Computed values

* CsKRb<sub>2</sub>Mg<sub>4</sub>P<sub>4</sub> (I4mm, no. 107), ε<sub>biax</sub> = +2% in the (100) plane, all other strains zero: PBE0 calculated E<sub>g</sub> (direct) 2.735 eV
* CsKH<sub>2</sub>S<sub>2</sub> (Pm, no. 6), ε<sub>biax</sub> = +1% in the (100) plane: HISS calculated E<sub>g</sub> (direct) 4.570 eV
* LiZrRhSn (F-43m, no. 216), ε<sub>biax</sub> = -2.25% in the (001) plane: evGW@r²SCAN calculated E<sub>g</sub> (direct) 2.056 eV
* CdZnSeTe (P3m1, no. 156): revM06 calculated E<sub>g</sub> (direct) 2.535 eV
* Mg2Zn2S3Te (Amm2), -3.6% uniaxial strain along [010], other dimensions held: PBE0+SOC calculated E<sub>g</sub> (direct) 2.702 eV, elastic strain energy 9.990 meV atom⁻¹, σ<sub>uniaxial</sub> (tensile > 0) -3.852 GPa
* Fr2K3Cl5 (C2/m): hybrid DFT (HSE06) calculated E<sub>g</sub> (direct) 5.712 eV
* K2NiF4-type dicalcium silicate, sheared by +3% between the [001] and [100] axes: DFT-PBEsol calculated E<sub>g</sub> (direct) 5.069 eV
* CdZn<sub>3</sub>Se<sub>3</sub>Te (Pmm2, no. 25), under uniaxial strain of +2.4% in the [010] direction, other dimensions fixed: hybrid DFT (HSE06) calculated E<sub>g</sub> (direct) 1.643 eV, elastic strain energy 4.186 meV atom⁻¹, σ<sub>uniaxial</sub> (tensile > 0) 2.109 GPa
* NbIrPb (F-43m, no. 216): PBE0+SOC calculated E<sub>g</sub> (direct) 2.475 eV, Voigt–Reuss–Hill shear modulus 66.90 GPa, VRH Young's modulus 178.9 GPa, elastic tensor component C<sub>11</sub> 272.5 GPa, elastic tensor component C<sub>12</sub> 137.8 GPa, elastic tensor component C<sub>44</sub> 66.61 GPa
* hexagonal barium bromide (P-62m, no. 189), under uniaxial strain of +3% in the [1-100] direction, other dimensions fixed: DFT (LDA) calculated E<sub>g</sub> (direct) 3.450 eV
* NaAlSbH (P6<sub>3</sub>mc, no. 186), fixed NaAlAsH cell: WC calculated E<sub>g</sub> (direct) 2.543 eV
* AlB2P2As (I-4m2), +3% biaxial strain in the (100) plane: hybrid DFT (HSE06) calculated E<sub>g</sub> (direct) 1.372 eV